Calculated properties

r²SCAN run on BaHf4S8 [#166], neutral interstitial Hf, 26 atoms/cell finished: largest displacement magnitude among host-lattice atoms = 0.255 Å
GGA-PBEsol run on Ga3Al3As4Sb2 [#156], neutral interstitial Sb, 48 atoms/cell finished: largest displacement magnitude among host-lattice atoms = 1.685 Å
r²SCAN run on TaRhCu4 [F-43m], neutral H interstitial, 24-atom cell finished: largest displacement magnitude among host-lattice atoms = 0.120 Å
r²SCAN run on RbH4VO2F4 [#15], neutral interstitial H, 24 atoms/cell finished: largest displacement magnitude among host-lattice atoms = 1.783 Å
r²SCAN run on Zr10In3Bi3 [#189], neutral N interstitial defect, 32 atoms/cell finished: largest displacement magnitude among host-lattice atoms = 0.200 Å
GGA-PBEsol run on Gd3InO6 [#36], neutral interstitial Gd, 40 atoms/cell finished: largest displacement magnitude among host-lattice atoms = 0.790 Å
HSE06 run on CsClF6 [#148], neutral H interstitial defect, 24 atoms/cell finished: largest displacement magnitude among host-lattice atoms = 1.335 Å
r²SCAN run on Cs2NaMnH6 [#164], neutral interstitial Cs, 60 atoms/cell finished: largest displacement magnitude among host-lattice atoms = 1.324 Å
r²SCAN run on Sc4AuSeS2 [P2/m], neutral N interstitial, 32-atom cell finished: largest displacement magnitude among host-lattice atoms = 0.438 Å
r²SCAN run on Sr2TaNbO6 [#123], neutral interstitial Ta, 30 atoms/cell finished: largest displacement magnitude among host-lattice atoms = 0.589 Å
r²SCAN run on Ti4Al5 [#139], neutral He interstitial defect, 27 atoms/cell finished: largest displacement magnitude among host-lattice atoms = 0.138 Å
r²SCAN run on BaLa8Ir4 [P-1], neutral N interstitial, 26-atom cell finished: largest displacement magnitude among host-lattice atoms = 0.353 Å
r²SCAN run on PdAu3Cu2In3 [#189], neutral B interstitial defect, 27 atoms/cell finished: largest displacement magnitude among host-lattice atoms = 0.475 Å
r²SCAN run on Pb3Zn2S5 [#12], neutral H interstitial defect, 30 atoms/cell finished: largest displacement magnitude among host-lattice atoms = 0.389 Å
HSE06+D3 run on CdSn3Zn2O6 [#6], neutral interstitial Cd, 24 atoms/cell finished: largest displacement magnitude among host-lattice atoms = 1.195 Å
r²SCAN run on W3MoCu2Al10 [P4/mmm], neutral C interstitial, 32-atom cell finished: largest displacement magnitude among host-lattice atoms = 0.132 Å
r²SCAN run on ZrGaAl2 [P4/mmm], neutral Zr interstitial, 32-atom cell finished: largest displacement magnitude among host-lattice atoms = 2.806 Å
r²SCAN run on NiAu3 [#123], neutral C interstitial defect, 32 atoms/cell finished: largest displacement magnitude among host-lattice atoms = 0.481 Å
HSE06 run on Ta2NbVO10 [Amm2], neutral V interstitial, 28-atom cell finished: largest displacement magnitude among host-lattice atoms = 0.699 Å
r²SCAN run on LaPd4Zn [#65], neutral interstitial La, 36 atoms/cell finished: largest displacement magnitude among host-lattice atoms = 1.632 Å
r²SCAN run on Mg2CdZn3O6 [#6], neutral interstitial Cd, 24 atoms/cell finished: largest displacement magnitude among host-lattice atoms = 2.013 Å
GGA-PBEsol run on PtPbAsO6 [#149], neutral interstitial As, 27 atoms/cell finished: largest displacement magnitude among host-lattice atoms = 0.561 Å
HSE06 run on Na3InCl6 [#146], neutral interstitial Cl, 30 atoms/cell finished: largest displacement magnitude among host-lattice atoms = 1.273 Å
r²SCAN run on CaPtPb2O6 [Cmmm], neutral H interstitial, 30-atom cell finished: largest displacement magnitude among host-lattice atoms = 0.028 Å
r²SCAN run on CaPt3B [#6], neutral B antisite on the Pt site (12-fold site), 30 atoms/cell finished: largest displacement magnitude among host-lattice atoms = 1.404 Å
r²SCAN run on NbN [#189], neutral interstitial N, 36 atoms/cell finished: largest displacement magnitude among host-lattice atoms = 0.093 Å
r²SCAN run on Ta3Mo [#129], neutral missing Ta atom (next to 4 Mo and 10 Ta), 32 atoms/cell finished: largest displacement magnitude among host-lattice atoms = 0.074 Å
GGA-PBEsol run on LiCaUF8 [I-4], neutral F vacancy (3-fold site), 33-atom cell finished: largest displacement magnitude among host-lattice atoms = 0.849 Å
r²SCAN run on Y7Rh3 [#186], neutral O interstitial defect, 40 atoms/cell finished: largest displacement magnitude among host-lattice atoms = 0.139 Å
r²SCAN run on NbSn5 [#51], neutral O interstitial defect, 24 atoms/cell finished: largest displacement magnitude among host-lattice atoms = 0.339 Å
r²SCAN run on SrCa4Ag2 [#11], neutral missing Ca atom (3-fold site), 28 atoms/cell finished: largest displacement magnitude among host-lattice atoms = 0.577 Å
r²SCAN run on Pd7B3 [#186], neutral missing Pd atom (site 3 of 3), 40 atoms/cell finished: largest displacement magnitude among host-lattice atoms = 0.145 Å